Calculated properties

Ga2Se2Te (I41md), +1% uniaxial strain along [001] by DFT-LDA => energy relative to the unstrained cell 0.334 meV/atom, uniaxial stress, positive in tension 0.394 GPa
Si2CN4 (Aea2), +0.5% biaxial strain in the (001) plane by r²SCAN => energy relative to the unstrained cell 0.880 meV/atom, mean in-plane stress, positive in tension 2.133 GPa
chalcostibite CuSbS2 (Pnma), -0.8% uniaxial strain along [010] by MACE-MPA-0 (machine-learned potential) => energy relative to the unstrained cell 0.246 meV/atom, uniaxial stress, positive in tension -0.461 GPa
rock salt baria (Fm-3m), +1.5% shear strain between [001] and [110] by PET-OMat-S (machine-learned potential) => energy relative to the unstrained cell 0.575 meV/atom, shear stress 0.546 GPa
Mg2CdHgTe4 (P3m1), -1% biaxial strain in the (0001) plane by SevenNet-l3i5+D3(BJ) (machine-learned potential) => energy relative to the unstrained cell 1.268 meV/atom, mean in-plane stress, positive in tension -0.598 GPa
InGaBAlP4 (Pm), -1.2% uniaxial strain along [001] by GGA-PBEsol => energy relative to the unstrained cell 1.246 meV/atom, uniaxial stress, positive in tension -1.738 GPa
wurtzite MgTe (P63mc), +1.5% biaxial strain in the (0001) plane, other dimensions held by r²SCAN => energy relative to the unstrained cell 4.030 meV/atom, mean in-plane stress, positive in tension 1.244 GPa
dimagnesium silicate (Cmc21), +2.4% biaxial strain in the (001) plane by SevenNet-l3i5 (machine-learned potential) => energy relative to the unstrained cell 9.585 meV/atom, mean in-plane stress, positive in tension 6.756 GPa
stannite CuZn2InS4, +0.8% uniaxial strain along [110] by GGA-PBEsol => energy relative to the unstrained cell 0.328 meV/atom, uniaxial stress, positive in tension 0.660 GPa
chalcopyrite magnesium silicon nitride, +3% biaxial strain in the (001) plane by PET-OMAD-S (machine-learned potential) => energy relative to the unstrained cell 8.779 meV/atom, mean in-plane stress, positive in tension 4.248 GPa
KNaTiF6 (P312), +3% biaxial strain in the (10-10) plane by GGA-PBEsol => energy relative to the unstrained cell 3.033 meV/atom, mean in-plane stress, positive in tension 0.944 GPa
chalcopyrite zinc silicon nitride, -1.2% biaxial strain in the (001) plane by PET-OMAD-S (machine-learned potential) => energy relative to the unstrained cell 2.512 meV/atom, mean in-plane stress, positive in tension -3.325 GPa